DFT results

With PBEsol, we obtain for ordered Al$_{0.75}$Ga$_{0.25}$P (space group Pm) a polycrystalline shear modulus in the Voigt-Reuss-Hill approximation of 45.75 GPa, a Young's modulus (Voigt–Reuss–Hill average) of 116.7 GPa, a Voigt-Reuss-Hill Poisson ratio ν$_{VRH}$ of 0.275, a Vickers hardness predicted by an empirical model of 6.909 GPa, an isotropic aggregate V$_P$ of 7.261 km/s and a v$_t$ (polycrystal) of 4.045 km/s.
With PBEsol, we obtain for the (001) surface of CoS2 (space group Pa-3) (5.4 Å film) an average nearest-neighbor distance of 2.171 Å, a geometric slab thickness excluding atomic radii of 3.974 Å and a separation of the closest pair of atoms of 2.158 Å.
With revPBE+D3(BJ), we obtain for the (110) face of cadmium telluride (CdTe) (slab thickness = 9.4 Å) an electron affinity (EA) of 3.8 eV. When CdTe (F-43m) is measured, the electron affinity is 4.28 eV (p-type).
With PBE, we obtain for chlorine substituting for sulfur (ClS) in WSSe (space group P-3m1) (on 1 of 8 sublattice sites) (remark: doubtful: it includes the strain energy of another functional's geometry) a ΔE$_{sub}$ of 1.6 eV.
Calculations on the (110) face of tetragonal silicon disulfide (space group I-42d) (slab thickness = 6.0 Å) with PBE yield an E$_{surf}$ of 0.6 J/m^2.
With revPBE+D3(BJ), we obtain for oxygen substituting for fluorine (OF) (4-fold site) in ordered Mg$_{0.5}$Cd$_{0.5}$F$_2$ (space group Cmmm) (doped with 12.5% oxygen and biaxially strained by +1.5% in the (010) plane (tetragonal {110})) a net μ$_{spin}$ per cell of 1 μ_B and a highest spin moment of any atom of 0.905 μ_B.
Calculations on rocksalt barium selenide (space group Fm-3m) with PBE+rVV10L (remark: doubtful: it includes the strain energy of another functional's geometry) yield a formation energy of -2.0 eV/atom. Experimentally, it has a formation enthalpy of -378.7 kJ/mol (powder, 298.15 K, aqueous solution calorimetry).
Calculations on a two-dimensional structure of 1T-titanium diselenide (space group P-3m1) (1L) with optB88-vdW yield a work function Φ of 5.5 eV.